Simulation summary

At the r²SCAN level, a Cl_Te center (site 1 of 2) in monoclinic Y6GeTe3Se2 [C2/m, #12] (1 in every 9 substituted) shows a DOS within ~0.4 eV of E_F of 0.399 states/eV per atom.
At the PET-OMAD-S (machine-learned potential) level, trigonal BaSr5N3H3 [P31m, #157] shows a cell volume per atom of 19.6 A^3/atom.
At the r²SCAN level, orthorhombic Na2AuCoO4 (010) [Amm2, #38] (thickness t = 5.4 Å) (remark: not the ground state) shows a surface formation energy of 0.32 J m⁻².
At the TPSS level, monoclinic In6Ga12As3Bi2Sb13 [Cm, #8] (close dopant pair) (remark: doubtful: it includes the strain energy of another functional's geometry) shows an E_int of the pair (< 0 for attraction) of -0.067 eV.
According to PBEsol, trigonal Ta3W4Mo2 (10-10) [P-3m1, #164] (thickness t = 7.8 Å) has a DOS within ~0.2 eV of E_F of 0.927 states/eV per atom.
At the rMS-RPBEl level, B19 MoPt (110) (thickness t = 5.8 Å) shows an E_vac − E_F of 4.42 eV.
At the LAK level, Cs3Ag2Cl3Br2 [I4/mmm] (remark: doubtful: it includes the strain energy of another functional's geometry) shows a formation enthalpy of -1.65 eV/atom.
According to r²SCAN, a Ge_Al center (site 1 of 6) in monoclinic TaNb3Al12 [P2/m, #10] (1 in every 24 substituted) has a substitution energy E_sub of 0.74 eV.
At the MACE-MPA-0 (machine-learned potential) level, triclinic Be4Sn4P4Bi3Sb [P1, #1] shows a Voigt–Reuss–Hill shear modulus of 22.25 GPa, a Young's modulus (Voigt–Reuss–Hill average) of 58.54 GPa, an ω_max(Γ) of the simulation cell of 563.1 cm⁻¹, an enthalpy of mixing ΔH_mix from the Cc end members BeSnPBi and BeSnPSb of 1.275 meV/atom, a ν_H of 0.316 and a longitudinal wave speed c_L in a polycrystal of 3.760 km s⁻¹.
At the r²SCAN level, Cr2Co2Ni3Pt [Fmmm] shows a DOS within ~0.4 eV of E_F of 1.084 states/eV per atom, a spin polarisation near the Fermi level of 28.16 % and a max. atomic spin moment m_s of 2.431 μ_B.
At the LDA level, orthorhombic HgZnS2 (010) [Pna2_1, #33] (thickness t = 7.9 Å) shows a calculated band gap of 1.55 eV.
According to AM05, monoclinic PtSeTe (010) [P2_1/m, #11] (thickness t = 5.9 Å) (remark: doubtful: it includes the strain energy of another functional's geometry) has a surface formation energy of 0.84 J m⁻².
According to r²SCAN, trigonal Sr2Au6Ge3 [P31m, #157] has a DOS within ~0.4 eV of E_F of 0.370 states/eV per atom.
According to SCAN+rVV10, a Cl_N center in w-boron nitride [P6_3mc, #186] (2.78% Cl substitution) (remark: doubtful: the cell's symmetry or starting geometry may have kept it from a lower structure) has a total spin magnetic moment of the cell of 1.916 μ_B and a max. atomic spin moment m_s of 0.190 μ_B.
According to HISS, a neutral S_Br center in a sheet of ZrS2Br2 (calculated in a cell of 30 atoms) (remark: doubtful) has an ionization potential of 7.12 eV.
According to PBEsol, hexagonal iron tetraboride (10-10) [P6_3/mmc, #194] (thickness t = 7.4 Å) has a surface formation energy of 2.50 J m⁻².
According to HSE06, tetragonal Hf3Ru2Ni (110) [P4/mmm, #123] (thickness t = 4.5 Å) (remark: doubtful: it includes the strain energy of another functional's geometry) has a surface formation energy of 2.01 J m⁻².
At the PBEsol level, a neutral Sc_Al center in orthorhombic ScZnGaAl [Pmmm, #47] (calculated in a cell of 32 atoms) shows a DOS within ~0.4 eV of E_F of 0.392 states/eV per atom.
According to HSE06, tetragonal Y4Ag3Zn (110) [P4/mmm, #123] (thickness t = 7.5 Å) has an E_vac − E_F of 3.31 eV.
At the HISS level, the (110) surface of EuCrO4 [I41/amd] (5.2 Å film) shows an ionization potential of 5.44 eV.
According to r²SCAN, rhombohedral NiAgCu2 (11-20) [R3m, #160] (thickness t = 6.6 Å) has a net magnetization of 0.16 μB per atom.
At the PBEsol level, hexagonal HfRhAs (10-10) [P-62m, #189] (thickness t = 11.4 Å) shows an E_vac − E_F of 3.75 eV.
According to r²SCAN, a F_O center in rhombohedral MgCoO3 [R-3, #148] (1 in every 24 substituted) has a total spin magnetic moment of the cell of 7 μ_B and a max. atomic spin moment m_s of 0.799 μ_B.
At the r²SCAN level, monoclinic Ca2Pd2Au3 (110) [C2/m, #12] (thickness t = 12.0 Å) shows a mean nearest-neighbor separation of 2.741 Å, a slab thickness between the outermost nuclei of 10.47 Å and a shortest interatomic distance d_min of 2.653 Å.
At the r²SCAN level, a Te_As center in a sheet of AsP3 (1 in every 12 substituted) shows a total spin magnetic moment of the cell of 1 μ_B and a max. atomic spin moment m_s of 0.335 μ_B.
According to r²SCAN, the (001) surface of Pd4Au3 [Immm] (9.9 Å film) has an E_vac − E_F of 4.77 eV.
According to LDA, NbWGe4 [C2/m] has a DOS within ~0.2 eV of E_F of 0.292 states/eV per atom.
At the r²SCAN level, Ag substituting for Pd (4-fold site) in Y2Pd3ZnSi4 [P-4m2] (1 in 12) shows a DOS within ~0.4 eV of E_F of 0.303 states/eV per atom.
According to r²SCAN+SOC, tetragonal Y4AuAg3 [P4/mmm, #123] has a DOS within ~0.4 eV of E_F of 0.660 states/eV per atom.
At the mBJ level, a neutral V_Li center (site 2 of 5) in monoclinic Li8TeSe3O16 [P2, #3] (calculated in a cell of 28 atoms) shows a total spin magnetic moment of the cell of 1 μ_B and a max. atomic spin moment m_s of 0.775 μ_B.
At the PBEsol level, a Mg_Zn center (site 3 of 3) in tetragonal Sc4AuZn3 [P4/mmm, #123] (1 in every 12 substituted) shows a DOS within ~0.4 eV of E_F of 0.818 states/eV per atom.
According to r²SCAN+D3(BJ), a free-standing 2D crystal of monoclinic LiScI4 [C2/m, #12] (1 ML) (remark: doubtful) has a hole effective mass m_h* harmonically averaged over directions of 0.722 m0.